{"compound": "Sc3BiO6", "space_group": "R3", "system": "neutral Sc-on-Bi antisite, 40-atom cell, from the pure elements", "method": "PW91", "remark": "doubtful: it includes the strain energy of another functional's geometry", "E_f [eV]": -6.32}